PBEsol+DMFT at 600 K with a fixed double counting, paramagnetic run on FeAlSi₂ in Cmcm, No. 63 finished: DMFT gap in the paramagnetic phase = 0.0 eV, m*/m_band (DMFT) = 1.17, DMFT Sommerfeld coefficient per mole of formula units = 4.5 mJ/(mol K²), maximum root-mean-square z component of the instantaneous local moment in DMFT = 1.57 Bohr magnetons, DMFT long-time local moment along one axis in the paramagnetic state, maximum over sites = 0.10 Bohr magnetons
r2SCAN+DMFT at 600 K with a fixed double counting, paramagnetic run on FeAl3C3 in R3m, double counting: fixed, bands: r2scan, kelvin: 600 finished: DMFT gap in the paramagnetic phase = 0.0 eV, m*/m_band (DMFT) = 1.31, DMFT Sommerfeld coefficient per mole of formula units = 2.0 mJ/(mol K²), DMFT long-time local moment along one axis in the paramagnetic state, maximum over sites = 0.18 Bohr magnetons, maximum root-mean-square z component of the instantaneous local moment in DMFT = 1.72 Bohr magnetons
PBEsol+DMFT at 600 K with a fixed double counting, paramagnetic run on HoMn₁₂ in I4̄m2, No. 119 (remark: 4f levels left out; 4f moments left out) finished: DMFT gap in the paramagnetic phase = 0.0 eV, maximum root-mean-square z component of the instantaneous local moment in DMFT = 3.68 Bohr magnetons, DMFT long-time local moment along one axis in the paramagnetic state, maximum over sites = 3.51 Bohr magnetons
PBEsol+DMFT at 600 K with a fixed double counting, paramagnetic run on Ni₂Pt₃ in P4/m, No. 83, double counting: fixed, bands: pbesol, kelvin: 600 finished: DMFT gap in the paramagnetic phase = 0.0 eV, m*/m_band (DMFT) = 1.53, DMFT Sommerfeld coefficient per mole of formula units = 31.4 mJ/(mol K²), DMFT long-time local moment along one axis in the paramagnetic state, maximum over sites = 0.33 Bohr magnetons, maximum root-mean-square z component of the instantaneous local moment in DMFT = 1.07 Bohr magnetons
r2SCAN+DMFT at 600 K with a fixed double counting, paramagnetic run on Co₂PdAuGe₂ in Amm2, No. 38, double counting: fixed, bands: r2scan, kelvin: 600 finished: DMFT gap in the paramagnetic phase = 0.0 eV, DMFT long-time local moment along one axis in the paramagnetic state, maximum over sites = 0.65 Bohr magnetons, maximum root-mean-square z component of the instantaneous local moment in DMFT = 1.48 Bohr magnetons
r2SCAN+DMFT at 600 K with a fixed double counting, paramagnetic run on chromium diboride (CrB₂) in R3̄m, No. 166, double counting: fixed, bands: r2scan, kelvin: 600 finished: DMFT gap in the paramagnetic phase = 0.0 eV, DMFT long-time local moment along one axis in the paramagnetic state, maximum over sites = 1.00 Bohr magnetons, maximum root-mean-square z component of the instantaneous local moment in DMFT = 2.11 Bohr magnetons [experiment: CrB2 (P6/mmm): band gap 0 eV (a metal, no gap)]
r2SCAN+DMFT at 600 K with a fixed double counting, paramagnetic run on FePdAs in P2₁/m, No. 11, double counting: fixed, bands: r2scan, kelvin: 600 finished: DMFT gap in the paramagnetic phase = 0.0 eV, DMFT long-time local moment along one axis in the paramagnetic state, maximum over sites = 1.45 Bohr magnetons, maximum root-mean-square z component of the instantaneous local moment in DMFT = 2.19 Bohr magnetons
r2SCAN+DMFT at 600 K with a fixed double counting, paramagnetic run on La₂TcC₂ in Pnma, No. 62 finished: DMFT gap in the paramagnetic phase = 0.0 eV, m*/m_band (DMFT) = 1.03, DMFT Sommerfeld coefficient per mole of formula units = 5.5 mJ/(mol K²), maximum root-mean-square z component of the instantaneous local moment in DMFT = 1.67 Bohr magnetons, DMFT long-time local moment along one axis in the paramagnetic state, maximum over sites = 0.05 Bohr magnetons
PBEsol+DMFT at 600 K with a fixed double counting, paramagnetic run on TiFeAl in Cmcm, double counting: fixed, bands: pbesol, kelvin: 600 finished: DMFT gap in the paramagnetic phase = 0.0 eV, m*/m_band (DMFT) = 1.77, DMFT Sommerfeld coefficient per mole of formula units = 21.2 mJ/(mol K²), DMFT long-time local moment along one axis in the paramagnetic state, maximum over sites = 0.76 Bohr magnetons, maximum root-mean-square z component of the instantaneous local moment in DMFT = 1.90 Bohr magnetons
PBEsol+DMFT at 600 K with J = 0.1 eV, paramagnetic run on Ba2NbMoO6 in I41/amd, j: 0.1, double counting: following, bands: pbesol, kelvin: 600 finished: DMFT gap in the paramagnetic phase = 0.0 eV, m*/m_band (DMFT) = 1.39, DMFT Sommerfeld coefficient per mole of formula units = 7.9 mJ/(mol K²), DMFT long-time local moment along one axis in the paramagnetic state, maximum over sites = 0.39 Bohr magnetons, maximum root-mean-square z component of the instantaneous local moment in DMFT = 1.59 Bohr magnetons
PBEsol+DMFT at 600 K with a fixed double counting, paramagnetic run on Nb₃Mn₂₀C₆ in Fm3̄m, No. 225, double counting: fixed, bands: pbesol, kelvin: 600 finished: DMFT gap in the paramagnetic phase = 0.0 eV, m*/m_band (DMFT) = 3.16, DMFT Sommerfeld coefficient per mole of formula units = 442.2 mJ/(mol K²), DMFT long-time local moment along one axis in the paramagnetic state, maximum over sites = 1.76 Bohr magnetons, maximum root-mean-square z component of the instantaneous local moment in DMFT = 2.62 Bohr magnetons
r2SCAN+DMFT at 600 K with a fixed double counting, paramagnetic run on Ti₁₁MnO₄ in P6₃/mmc, No. 194, double counting: fixed, bands: r2scan, kelvin: 600 finished: DMFT gap in the paramagnetic phase = 0.0 eV, local magnetic moment at long times in dynamical mean-field theory = 2.05 Bohr magnetons, DMFT instantaneous local magnetic moment = 2.79 Bohr magnetons
PBEsol+DMFT at 600 K with a fixed double counting, paramagnetic run on HfTi2Cr3Ge3 in Pnma finished: DMFT gap in the paramagnetic phase = 0.0 eV, m*/m_band (DMFT) = 1.92, DMFT Sommerfeld coefficient per mole of formula units = 41.6 mJ/(mol K²), DMFT instantaneous local magnetic moment = 2.42 Bohr magnetons, local magnetic moment at long times in dynamical mean-field theory = 1.18 Bohr magnetons
r2SCAN+DMFT at 600 K with a fixed double counting, paramagnetic run on Pd₇Te in Fm3̄m, No. 225 finished: DMFT gap in the paramagnetic phase = 0.0 eV, m*/m_band (DMFT) = 1.11, DMFT Sommerfeld coefficient per mole of formula units = 22.2 mJ/(mol K²), maximum root-mean-square z component of the instantaneous local moment in DMFT = 0.63 Bohr magnetons, DMFT long-time local moment along one axis in the paramagnetic state, maximum over sites = 0.09 Bohr magnetons
r2SCAN+DMFT at 600 K, paramagnetic run on BaLaNb₂O₇ in Imma, No. 74, double counting: following, bands: r2scan, kelvin: 600 finished: DMFT gap in the paramagnetic phase = 0.0 eV, DMFT long-time local moment along one axis in the paramagnetic state, maximum over sites = 0.71 Bohr magnetons, maximum root-mean-square z component of the instantaneous local moment in DMFT = 1.47 Bohr magnetons
PBEsol+DMFT at 600 K with a fixed double counting, paramagnetic run on V₆ZnIn in P4/mmm, No. 123, double counting: fixed, bands: pbesol, kelvin: 600 finished: DMFT gap in the paramagnetic phase = 0.0 eV, m*/m_band (DMFT) = 1.42, DMFT Sommerfeld coefficient per mole of formula units = 19.6 mJ/(mol K²), DMFT long-time local moment along one axis in the paramagnetic state, maximum over sites = 0.45 Bohr magnetons, maximum root-mean-square z component of the instantaneous local moment in DMFT = 2.07 Bohr magnetons